Computed values

1. Cd2PbS3 (P-3m1): DFT (LDA) (remark: doubtful: it includes the strain energy of another functional's geometry) formation energy per atom -0.59 eV atom⁻¹